crystal & case & theory & remark & energy change from the isolated neutral site and gaseous H2 to the final state [eV] \\
\hline
near-interface oxygen vacancy in a-ZrO2/a-Al2O3 & 1.8 Å into the amorphous ZrO2 from interface 1, total charge 0, reaction: the O vacancy + H2 → 2 H on its cations & HSE06 & one path at one site in one model; not checked against measurements & -1.02 \\